Computed values

Within DFT (PBE), rhombohedral strontium titanate [R3m] is found to have a unit-cell parameter a of 5.576 Å, a c of 6.857 Å, a mass density of 4.951 g/cc, a mean nearest-neighbor separation of 2.050 Å and a Sr–neighbour distance averaged over the 12 closest atoms of 2.794 Å. When SrTiO3 (Pm-3m) is measured, the density is 5.12 g/cm³ (293 K).

Within DFT (PBE), the (110) surface of dreyerite (bismuth vanadate) (d_slab = 10.5 Å) is found to have a surface energy of 0.43 J m-2.

Within r²SCAN+rVV10, As substituting for Se in ThOSe [P4/nmm] (1 in 8) is found to have a substitution energy of 2.67 eV.

A (111)-oriented slab of AuBi₂ (~8 Å thick, outermost Bi replaced by Sn) was studied in DFT (PBE), where its mean nearest-neighbor separation equals 3.026 Å, its distance between the outermost atomic planes equals 5.946 Å and its substituent–host NN distance in the slab equals 3.045 Å.